DFT results

When an In atom (bonded to 5 O; 3.88 Å from the defect) at an O vacancy holding one H (charge +1; as H on metal; the missing O was bonded to 2 In, 1 Ga and 1 Zn; nearest metals Zn at 2.1 Å, Ga at 2.2 Å, In at 2.6 Å, In at 2.7 Å and Ga at 3.3 Å) in amorphous InGaZnO4 of low density (4.75 g/cm³) is calculated with HSE06 on r2SCAN geometries (remark: such values missed their lab check, which had only other elements; a learned potential made the glass; the sign means little, as η is near 1), the quadrupole coupling C_Q of ¹¹⁵In is -197 MHz.

When wurtzite AlN co-doped with Li (2.08% of cation sites) and Hf (4.17% of cation sites) (no applied stress, one SQS realization with cell contents Al₄₅Hf₂LiN₄₈, uniformly poled (one domain)) is calculated with LDA (remark: the same calculation in r2SCAN+rVV10 missed its lab check), the piezoelectric constant d33 is 8.1 pm/V, the piezoelectric constant d31 is -3.2 pm/V, the piezoelectric constant d15 is -3.2 pm/V and the piezoelectric constant d33,f of a clamped film (along c) is 5.77 pm/V.

We ran rev-vdW-DF2//r2SCAN+rVV10 on the etch step CH3Cl(g) → CH3 (on 1 O) + Cl (on 1 Ti) (CH3Cl breaking its C-Cl bond) on bare anatase TiO2(101) (1.16 nm² cell) (remark: not checked against measurements) and found that its adsorption energy before reaction (negative if bound) is -0.51 eV and its reaction energy (from the separated reactants to the product) is -0.65 eV.

When a F_O-As_Si pair in α-quartz SiO₂ (charge -1, spin 1/2, about C1 symmetry, nucleus: O with 1 Si at 1.58 Å and 1 As at 1.90 Å, part of the defect, 1.9 Å from the atom with the most spin) is calculated with DD-PBE0 on HSE06 geometries (remark: this charge is never the stable one), the isotropic ¹⁷O hyperfine coupling a is -27.6 MHz, the axial ¹⁷O hyperfine coupling b (A∥ = a + 2b) is -12.0 MHz, the quadrupole coupling eQVzz/h of ¹⁷O is -3.88 MHz and the net spin on the atom (in its Voronoi cell) is 0.074 electrons.

We ran PBE0-D3(BJ)//ωB97X-D3(BJ) on the process e⁻ + IrCl(PF₃) → IrCl + PF₃⁻ (dissociative attachment, gas phase) (remark: not checked against measurements) and found that its thermochemical threshold energy at 0 K is 2.75 eV.

We ran r2SCAN+rVV10//rev-vdW-DF2 on decomposition of surface-bound CCC to surface C2 and a C adatom on Si-terminated tetragonal MoSi₂(112) (remark: not checked against measurements; the surface itself rearranges) and found that its reaction energy (each species adsorbed separately) is 1.32 eV.

When tricarbonyl(cycloheptatriene)molybdenum adsorbed on a full inhibitor layer of butanal (bound by butanal → C4H7O* + ½ H2; 5.9 per nm²), less one molecule per cell, on clean Mo(110) (1.54 nm² of surface per supercell) is calculated with r2SCAN+rVV10, the shortest distance from the molecule's Mo to an inhibitor's H is 3.30 Å, the height of the precursor's Mo above the undisturbed layer's top heavy atom is 2.2 Å and the net Bader charge of the adsorbed molecule is -0.04 e.

We ran RPBE//rev-vdW-DF2 on the reaction Al(N(CH3)3)* → Al* + N(CH3)3* on Cu(111) and found that its activation barrier from the adsorbed reactant is 0.84 eV.